Crystal  Case  Functional  Remark  Result
amorphous HfO₂ with 6.7 OH/nm²  reaction [C4H9S]* + ZrCl4 → Cl* + [C4H9S]ZrCl3 at a full inhibitor layer of butanethiol (bound by BuSH + OH* → C4H9S* + H2O; 3.3 per nm²), 1.19 nm² supercell, gas pressure 10 Pa  transition-state theory on optB88-vdW//r²SCAN+rVV10  not checked against measurements; in the adsorbed product the ligand only bridges to the surface; no saddle was found; one patch of a glass that a learned potential made; the products lie above the transition state; with estimated vibrations  lg(r_net / s⁻¹) per site, competing pathways excluded, T = 150 °C -2.9; lg(r_net / s⁻¹) per site, competing pathways excluded, T = 250 °C 1.5; lg(r_net / s⁻¹) per site, competing pathways excluded, T = 350 °C 2.6
bare TiN(100)  reaction Ru(chd)(CO)3 → Ru(chd)(CO)2* + CO* (Ru(chd)(CO)3 = tricarbonyl(1,3-cyclohexadiene)ruthenium) at a full inhibitor layer of 3-hexyne (bound by hexyne → C6H9* + ½ H2; 2.8 per nm²), 1.78 nm² cell, gas at 10 Pa  transition-state theory on optB88-vdW//r²SCAN+rVV10  not checked against measurements; from a constrained structure, not a true saddle; with estimated vibrations  Arrhenius activation energy of the surface reaction starting from the adsorbed state at 250 °C 1.29 eV; log10 of the rate constant from the adsorbed state in s⁻¹ at 250 °C 0.7; log10 of the backward rate constant (s⁻¹) at 250 °C 11.2; log10 of the site-normalized forward reaction rate in s⁻¹ at 250 °C, treating the reaction as irreversible -8.2
clean (0001) facet of Ru  reaction [C5HF6O2]* + Ru(tmm)(CO)3 → [C5HF6O2]Ru(tmm)(CO)2* + CO (Ru(tmm)(CO)3 = tricarbonyl(trimethylenemethane)ruthenium) at a full inhibitor layer of hexafluoroacetylacetone (enol) (bound by Hhfac → C5HO2F6* + ½ H2; 2.5 per nm²), 1.57 nm² supercell, gas pressure 10 Pa  transition-state theory on r²SCAN+rVV10  not checked against measurements; from a constrained structure, not a true saddle; the final products' energy is unknown; with estimated vibrations  lg(r_net / s⁻¹) per site, competing pathways excluded, T = 150 °C -33.6; lg(r_net / s⁻¹) per site, competing pathways excluded, T = 250 °C -27.5; lg(r_net / s⁻¹) per site, competing pathways excluded, T = 350 °C -23.2
bare W(110)  reaction MoO2(acac)2 → C10H13MoO6* + H* (by C-H scission; MoO2(acac)2 = bis(acetylacetonato)dioxomolybdenum) at a full inhibitor layer of acetic acid (bound by AcOH → C2H3O2* + ½ H2; 7.4 per nm²), less one molecule per cell,, 1.48 nm² cell, gas at 10 Pa  transition-state theory on optB88-vdW//r²SCAN+rVV10  not checked against measurements; a product has no bond to the surface, and might desorb; assumes that the H is carried off; with estimated vibrations  lg(r_net / s⁻¹) per site, competing pathways excluded, T = 150 °C -14.3; lg(r_net / s⁻¹) per site, competing pathways excluded, T = 250 °C -12.8; lg(r_net / s⁻¹) per site, competing pathways excluded, T = 350 °C -11.6
α-cristobalite SiO₂(101) with 4.9 Q³ silanols per nm²  reaction O-H* + RuCp2 → O-Ru(C5H5)* + CpH (RuCp2 = bis(cyclopentadienyl)ruthenium), A = 1.63 nm² per cell  r²SCAN+rVV10  this method missed its lab check on barriers  activation barrier from the adsorbed state 1.87 eV; ΔE_TS (vs. separated reactants) 1.03 eV
bare Cu(111)  TiI4 adsorbed on a full inhibitor layer of butanethiol (bound by BuSH → C4H9S* + ½ H2; 6.1 per nm²), 1.48 nm² cell, gas at 10 Pa  transition-state theory on rev-vdW-DF2//r²SCAN+rVV10  not checked against measurements; with estimated vibrations  base-10 logarithm of the equilibrium fractional coverage of the intact adsorbate at 400 °C, without reactions -10.3